Simulation summary

Compound & Symmetry & Functional & G [GPa] & E [GPa] \\
\hline
SrCaCdPb & F-43m & r²SCAN & 24 & 59 \\